DFT results

We ran LDA on an isolated sheet of SnSb$_2$Se$_2$Te$_2$ in R3m (number of layers: 2) and found that its cleavage energy is 0.43 J/m².
We ran HSE06 on AlScIn$_2$N$_4$ in Cm and found that its calculated band gap is 2.17 eV.